Computed values

At the PBE level, the (11-20) surface plane of beryllium magnesium oxide BeMgO2 (P3m1, no. 156) (6.1-Å-thick slab) shows a CBM depth below vacuum of 2.1 eV.